DFT results

Within r2SCAN+rVV10, the reaction SiMe3(NMe2) → C5H14NSi* + H* (by C-H scission, on the surface's metal atoms; SiMe3(NMe2) = (dimethylamino)trimethylsilane) on Ru(0001), with a quarter layer of O in hcp hollows (2×2) (1.01 nm² cell) is found to have a transition-state Bader charge of the reacting Ru atom of 0.04 e, a transition-state Bader charge of the reacting C atom of 0.47 e and a transition-state Bader charge of the reacting H atom of -0.16 e.